Computed values

r²SCAN run on amorphous In-Zn oxide (In:Zn = 1:1), O atom (of a hydroxyl; neighbours Zn at 1.99 Å (which has 4 O), In at 2.20 Å (6 O), In at 2.27 Å (6 O); H at 1.023 Å; 1.02 Å from the defect) at interstitial H (charge -1; as a hydroxyl; nearest metals Zn at 2.0 Å, In at 2.4 Å, In at 2.7 Å, In at 2.7 Å and In at 3.0 Å) (remark: such values missed their lab check; a learned potential made the glass; metals trap two of the electrons, and in HSE06 such forms are almost never as stable as charge +1; the sign means little, as η is near 1) finished: quadrupole coupling C_Q of ¹⁷O = 3.34 MHz, field-gradient asymmetry η = 0.86
r²SCAN+rVV10 run on capacitor at V = 0 (film: wurtzite AlN (0001), both electrodes: TiN (111) with Ti termination), 8 cation planes thick, rock-salt TiN strained to fit the film, abrupt single-domain model, at the interface that the polarization points away from (remark: not checked against measurements) finished: areal density of contacts from the film's N to the electrode's Ti = 12.0 per nm², shortest length of contacts from the film's N to the electrode's Ti = 2.03 Å, mean length of contacts from the film's N to the electrode's Ti = 2.03 Å, areal density of contacts from the film's Al to the electrode's Ti = 36.0 per nm², shortest length of contacts from the film's Al to the electrode's Ti = 3.17 Å, mean length of contacts from the film's Al to the electrode's Ti = 3.17 Å
GGA-PBEsol run on H interstitial in an electrode/dielectric/electrode stack of (010)-oriented monoclinic HfO2 between W(110), interface 1, 2.0 Å from the electrode's surface plane, 9.4×10¹³ /cm² (remark: one site in one model; not checked against measurements) finished: formation energy at the electrode's Fermi level (against H2 molecules) = -0.93 eV
ωB97X-D3(BJ) run on gaseous BrNO⁺, doublet, cation of: nitrosyl bromide finished: zero-point energy = 0.175 eV